r2SCAN on r2SCAN+rVV10 geometries predicts that the reaction Si-N + HF → Si-F + H-N of one molecule with one Si-N bond in amorphous SiOCN with 11% H (modelled as Si40O40N18C10H14) (at one 1.72 Å bond picked as typical, with the attacked Si bonded to 2 O and 2 N, and the leaving N to 3 Si at angles of 122° and 127° to the bond) (remark: the same calculation in r2SCAN+rVV10 missed its lab check on reaction energies; the glass is a bond-switching model; the attacked bond doesn't fully break) has a net reaction energy E_rxn (reference: molecule in vacuum and empty glass matrix, negative values favorable) of 0.54 eV.
ωB97M-V without VV10//ωB97X-D3(BJ) predicts that gaseous Zr(GeH3)Cl3 (name: trichloro(germyl)zirconium) has a permanent dipole moment (PDM) of 0.70 D.